First-principles data

[DFT (LDA)] HfTaSe4 (space group P-3m1): DOS near E_F (about ±0.4 eV) = 0.360 states/eV per atom
[hybrid DFT (HSE06)] InAsS (space group P21/m), Cd substituting for In, 1 in 8 (remark: doubtful: it includes the strain energy of another functional's geometry): ΔE_sub = -0.14 eV
[hybrid DFT (HSE06)] BaYZn2Ge2 (space group P-3m1), (11-20) surface, 6.4 Å film: calculated bandgap energy = 0.00 eV
[r2SCAN+D3(BJ)-ATM] IrPtSi (space group F-43m), (110) surface, 11.9 Å film (remark: doubtful: it includes the strain energy of another functional's geometry): specific surface energy = 2.44 J m-2